We ran HSE06 on vanadium replacing silicon in sinoite (disilicon dinitride oxide) (most stable configuration of each charge state) (remark: not checked against measurements) and found that its relaxation volume (charge 0) is 6.6 Å³. We ran HSE06 on a complex of sodium replacing calcium and the calcium vacancy in cubic calcium fluoride (lowest-energy state along the hop path) (remark: the pair may not be bound; not checked against measurements) and found that its relaxation volume (charge -3, Fermi level at the valence band top) is 27.3 Å³ and its relaxation volume (charge -3, Fermi level at the conduction band bottom) is -9.2 Å³. We ran HSE06 on a complex of gallium replacing germanium and silicon replacing germanium in rutile germania (most stable configuration of each charge state) (remark: not checked against measurements) and found that its relaxation volume (charge -1, Fermi level at the valence band top) is -1.6 Å³, its relaxation volume (charge -1, Fermi level at the conduction band bottom) is -10.1 Å³, its slope of the formation energy with tensile biaxial strain in the (001) plane (charge -1, Fermi level at the valence band top) is 21 meV/% and its slope of the formation energy with tensile strain under uniaxial stress along [100] (charge -1, Fermi level at the valence band top) is 6 meV/%. We ran r2SCAN on a complex of a substitutional platinum impurity and a vacancy in fcc silver (lowest-energy state along the hop path) (remark: a rival form or path lies close; the same calculation in PBEsol missed its lab check) and found that its relaxation volume is -8.5 Å³. When a complex of magnesium replacing silicon and a hydrogen interstitial defect in low quartz (silica) (most stable configuration of each charge state) is calculated with HSE06 (remark: not checked against measurements), the relaxation volume (charge 0) is 29.4 Å³. We ran r2SCAN on the bound Ar–vacancy pair, with the vacancy on the C site, in titanium aluminum carbide Ti2AlC (P63/mmc, #194) (argon with 6 Ti in its first coordination shell) (remark: rough, from a coarse k-mesh) and found that its relaxation volume is 5.6 Å³. When a complex of aluminum replacing silicon and a hydrogen interstitial defect in 3C-silicon carbide (most stable configuration of each charge state) is calculated with DD-r²SCAN (remark: not checked against measurements), the relaxation volume (charge 0) is 6.0 Å³, the slope of the formation energy with tensile biaxial strain in the (001) plane (charge 0, minimum over orientations) is -136 meV/%, the slope of the formation energy with tensile biaxial strain in the (001) plane (charge 0, maximum over orientations) is -82 meV/%, the slope of the formation energy with tensile strain under uniaxial stress along [110] (charge 0, minimum over orientations) is -93 meV/% and the slope of the formation energy with tensile strain under uniaxial stress along [110] (charge 0, maximum over orientations) is -21 meV/%. When a complex of calcium replacing hafnium and titanium replacing hafnium in m-hafnia (most stable configuration of each charge state) is calculated with DD-r²SCAN (remark: not checked against measurements), the relaxation volume (charge -2, Fermi level at the valence band top) is 6.8 Å³, the relaxation volume (charge -2, Fermi level at the conduction band bottom) is 4.3 Å³, the slope of the formation energy with tensile biaxial strain in the (001) plane (charge -2, Fermi level at the valence band top) is -83 meV/% and the slope of the formation energy with tensile strain under uniaxial stress along [100] (charge -2, Fermi level at the valence band top) is -117 meV/%. When vanadium replacing hafnium in zircon-type hafnium silicate (most stable configuration of each charge state) is calculated with DD-r²SCAN (remark: not checked against measurements), the relaxation volume (charge -2, Fermi level at the valence band top) is 5.4 Å³ and the relaxation volume (charge -2, Fermi level at the conduction band bottom) is -2.4 Å³. When S on O's site next to a vacancy of O in beta-Ga2O3 (C2/m) (in its lowest form at each charge) is calculated with DD-r²SCAN (remark: the pair may not be bound; not checked against measurements), the relaxation volume (charge +4, Fermi level at the valence band top) is 15.1 Å³, the relaxation volume (charge +4, Fermi level at the conduction band bottom) is 43.8 Å³, the slope of the formation energy with tensile biaxial strain in the (001) plane (charge +4, Fermi level at the valence band top) is -59 meV/% and the slope of the formation energy with tensile strain under uniaxial stress along [100] (charge +4, Fermi level at the valence band top) is 53 meV/%. We ran DD-r²SCAN on a complex of lanthanum replacing hafnium and yttrium replacing hafnium in ordered Hf0.5Zr0.5O2 (Pc, #7) (alloy with ordered site occupancies, energetically preferred defect structure taken separately for each charge) (remark: not checked against measurements) and found that its relaxation volume (charge 0) is 20.1 Å³, its slope of the formation energy with tensile biaxial strain in the (001) plane (charge 0) is -352 meV/% and its slope of the formation energy with tensile strain under uniaxial stress along [100] (charge 0) is -132 meV/%. When a complex of a substitutional zinc impurity and a nickel interstitial defect in silicon-I (most stable configuration of each charge state) is calculated with DD-r²SCAN (remark: the spin is unsure), the relaxation volume (charge 0) is 4.5 Å³, the slope of the formation energy with tensile biaxial strain in the (001) plane (charge 0) is -35 meV/%, the slope of the formation energy with tensile strain under uniaxial stress along [110] (charge 0, minimum over orientations) is -48 meV/% and the slope of the formation energy with tensile strain under uniaxial stress along [110] (charge 0, maximum over orientations) is 15 meV/%. When a complex of calcium replacing gallium and magnesium replacing gallium in wurtzite gallium nitride (P63mc, #186) (most stable configuration of each charge state) is calculated with DD-r²SCAN (remark: not checked against measurements), the relaxation volume (charge -1, Fermi level at the valence band top) is 13.9 Å³, the relaxation volume (charge -1, Fermi level at the conduction band bottom) is 7.8 Å³, the slope of the formation energy with tensile biaxial strain in the (001) plane (charge -1, Fermi level at the valence band top) is -317 meV/% and the slope of the formation energy with tensile strain under uniaxial stress along [100] (charge -1, Fermi level at the valence band top) is -107 meV/%. When interstitial phosphorus diffusion in tungsten disilicide (I4/mmm, #139) (phosphorus kicking out lattice Si, highest saddle for diffusion in 3D, P next to 2 Si and 3 W) is calculated with r2SCAN (remark: rough, from a coarse k-mesh), the relaxation volume is 25.3 Å³. When the selenium self-interstitial in zinc-blende ZnSe (most stable configuration of each charge state) is calculated with r2SCAN (remark: not checked against measurements), the relaxation volume (charge 0) is 29.4 Å³, the slope of the formation energy with tensile biaxial strain in the (001) plane (charge 0, minimum over orientations) is -156 meV/%, the slope of the formation energy with tensile biaxial strain in the (001) plane (charge 0, maximum over orientations) is -49 meV/%, the slope of the formation energy with tensile strain under uniaxial stress along [110] (charge 0, minimum over orientations) is -79 meV/% and the slope of the formation energy with tensile strain under uniaxial stress along [110] (charge 0, maximum over orientations) is -25 meV/%. We ran r2SCAN on a complex of calcium replacing aluminum and a hydrogen interstitial defect in α-aluminum oxide (R-3c, #167) (most stable configuration of each charge state) (remark: not checked against measurements) and found that its relaxation volume (charge +2, Fermi level at the valence band top) is 16.9 Å³ and its relaxation volume (charge +2, Fermi level at the conduction band bottom) is 32.8 Å³. We ran DD-r²SCAN on a complex of calcium replacing yttrium and fluorine replacing oxygen in cubic yttria (most stable configuration of each charge state) (remark: not checked against measurements) and found that its relaxation volume (charge 0) is 2.3 Å³, its slope of the formation energy with tensile biaxial strain in the (001) plane (charge 0, minimum over orientations) is -31 meV/%, its slope of the formation energy with tensile biaxial strain in the (001) plane (charge 0, maximum over orientations) is -16 meV/%, its slope of the formation energy with tensile strain under uniaxial stress along [110] (charge 0, minimum over orientations) is -14 meV/% and its slope of the formation energy with tensile strain under uniaxial stress along [110] (charge 0, maximum over orientations) is -3 meV/%. When a fluorine interstitial defect in vanadium carbide (Fm-3m, #225) (most stable configuration, F on the site of a displaced C atom, 6 V and 4 C neighboring F, host C left off lattice positions) is calculated with r2SCAN (remark: run without spin, though r2SCAN would give the crystal moments; rough, from a coarse k-mesh), the relaxation volume is 11.5 Å³. When a complex of germanium replacing aluminum and magnesium replacing aluminum in 2H-aluminum nitride (most stable configuration of each charge state) is calculated with DD-r²SCAN (remark: the pair may not be bound; not checked against measurements), the relaxation volume (charge -2, Fermi level at the valence band top) is 14.3 Å³, the relaxation volume (charge -2, Fermi level at the conduction band bottom) is 0.3 Å³, the slope of the formation energy with tensile biaxial strain in the (001) plane (charge -2, Fermi level at the valence band top) is -381 meV/%, the slope of the formation energy with tensile strain under uniaxial stress along [100] (charge -2, Fermi level at the valence band top, minimum over orientations) is -141 meV/% and the slope of the formation energy with tensile strain under uniaxial stress along [100] (charge -2, Fermi level at the valence band top, maximum over orientations) is -131 meV/%. When a complex of sulfur replacing arsenic and silicon replacing arsenic in ZB gallium arsenide (most stable configuration of each charge state) is calculated with DD-r²SCAN, the relaxation volume (charge 0) is -3.7 Å³, the slope of the formation energy with tensile biaxial strain in the (001) plane (charge 0, minimum over orientations) is 18 meV/%, the slope of the formation energy with tensile biaxial strain in the (001) plane (charge 0, maximum over orientations) is 24 meV/%, the slope of the formation energy with tensile strain under uniaxial stress along [110] (charge 0, minimum over orientations) is 8 meV/% and the slope of the formation energy with tensile strain under uniaxial stress along [110] (charge 0, maximum over orientations) is 12 meV/%. We ran DD-r²SCAN on a complex of nitrogen replacing oxygen and the zinc self-interstitial in wurtzite zinc oxide (most stable configuration of each charge state) (remark: not checked against measurements) and found that its relaxation volume (charge +2, Fermi level at the valence band top) is 16.3 Å³, its relaxation volume (charge +2, Fermi level at the conduction band bottom) is 21.2 Å³, its slope of the formation energy with tensile biaxial strain in the (001) plane (charge +2, Fermi level at the valence band top) is -217 meV/%, its slope of the formation energy with tensile strain under uniaxial stress along [100] (charge +2, Fermi level at the valence band top, minimum over orientations) is -72 meV/% and its slope of the formation energy with tensile strain under uniaxial stress along [100] (charge +2, Fermi level at the valence band top, maximum over orientations) is -51 meV/%. We ran r2SCAN on a complex of aluminum replacing zinc and the sulfur vacancy in zinc-blende ZnS (most stable configuration of each charge state) (remark: the pair may not be bound; not checked against measurements) and found that its relaxation volume (charge +3, Fermi level at the valence band top) is 29.6 Å³, its relaxation volume (charge +3, Fermi level at the conduction band bottom) is 57.7 Å³, its slope of the formation energy with tensile biaxial strain in the (001) plane (charge +3, Fermi level at the valence band top) is -117 meV/%, its slope of the formation energy with tensile strain under uniaxial stress along [110] (charge +3, Fermi level at the valence band top, minimum over orientations) is -66 meV/% and its slope of the formation energy with tensile strain under uniaxial stress along [110] (charge +3, Fermi level at the valence band top, maximum over orientations) is -55 meV/%. We ran r2SCAN on the bound Cl–vacancy pair, with the vacancy on the C site, in ditungsten carbide (P-31m, #162) (most favorable of the nonequivalent C sites, Cl surrounded by 6 W and 7 C atoms) (remark: rough, from a coarse k-mesh) and found that its relaxation volume is 11.2 Å³. When a complex of nitrogen replacing oxygen and silicon replacing indium in bixbyite indium(III) oxide (most stable configuration of each charge state) is calculated with r2SCAN (remark: not checked against measurements), the relaxation volume (charge +4, Fermi level at the valence band top) is 10.5 Å³, the relaxation volume (charge +4, Fermi level at the conduction band bottom) is 32.1 Å³, the slope of the formation energy with tensile biaxial strain in the (001) plane (charge +4, Fermi level at the valence band top, minimum over orientations) is -228 meV/%, the slope of the formation energy with tensile biaxial strain in the (001) plane (charge +4, Fermi level at the valence band top, maximum over orientations) is 27 meV/%, the slope of the formation energy with tensile strain under uniaxial stress along [110] (charge +4, Fermi level at the valence band top, minimum over orientations) is -97 meV/% and the slope of the formation energy with tensile strain under uniaxial stress along [110] (charge +4, Fermi level at the valence band top, maximum over orientations) is 12 meV/%. When a complex of a substitutional tin impurity and a vacancy in body-centered cubic niobium (lowest-energy state along the hop path) is calculated with r2SCAN (remark: a rival form or path lies close; the same calculation in PBEsol missed its lab check), the relaxation volume is -5.0 Å³. We ran HSE06 on a complex of gallium replacing tin and tantalum replacing tin in rutile tin dioxide (most stable configuration of each charge state) (remark: not checked against measurements) and found that its relaxation volume (charge +1, Fermi level at the valence band top) is -5.2 Å³ and its relaxation volume (charge +1, Fermi level at the conduction band bottom) is 3.6 Å³. We ran r2SCAN on Cr on Al's site in rhombohedral LaAlO3 (R-3c) (in its lowest form at each charge) (remark: rough, as the host's stress is far from linear; not checked against measurements) and found that its relaxation volume (charge +1, Fermi level at the valence band top) is 2.1 Å³ and its relaxation volume (charge +1, Fermi level at the conduction band bottom) is 1.2 Å³. We ran DD-r²SCAN on a complex of zirconium replacing scandium and the scandium vacancy in cubic scandia (most stable configuration of each charge state) (remark: not checked against measurements) and found that its relaxation volume (charge -2, Fermi level at the valence band top) is 9.0 Å³, its relaxation volume (charge -2, Fermi level at the conduction band bottom) is 6.4 Å³, its slope of the formation energy with tensile biaxial strain in the (001) plane (charge -2, Fermi level at the valence band top, minimum over orientations) is -125 meV/%, its slope of the formation energy with tensile biaxial strain in the (001) plane (charge -2, Fermi level at the valence band top, maximum over orientations) is -116 meV/%, its slope of the formation energy with tensile strain under uniaxial stress along [110] (charge -2, Fermi level at the valence band top, minimum over orientations) is -85 meV/% and its slope of the formation energy with tensile strain under uniaxial stress along [110] (charge -2, Fermi level at the valence band top, maximum over orientations) is -3 meV/%.